second transition state in the aqueous cleavage of the Ga-O bond of Ga(OH)2(H2O)-OIn(OH)2(H2O) (a cluster model of an oxide of In, Ga, Zn or Sn, such as IGZO or ITO) by HF2⁻, 3 further explicit waters, etchant at 1 mol/L, a path on which the metal first binds the new group; at this point: Ga-F forms
functional: ωB97M-V/SMD//B3LYP-D4
Ga-F Wiberg bond order (forming bond): 0.08